Formula, Symmetry, Case, Method, Combined contribution of all carbon atoms to the net spin magnetisation [electrons], Combined contribution of all hydrogen atoms to the net spin magnetisation [electrons], Combined contribution of all magnesium atoms to the net spin magnetisation [electrons], Combined contribution of all silicon atoms to the net spin magnetisation [electrons]
4H-silicon carbide, No. 186, "complex formed by Mg at the Si position and an interstitial H atom, 4H polytype, charge state +1, S = 1, at the quasi-cubic Si site, approximately Cs symmetry", PBEsol on HSE06 geometries, 1.78, 0.00, 0.07, 0.15